Formula; Symmetry; Theory; Remark; Formation energy [eV per atom]
V3Mo2Ru; P4/mmm; HSE; doubtful: it includes the strain energy of another functional's geometry; -0.3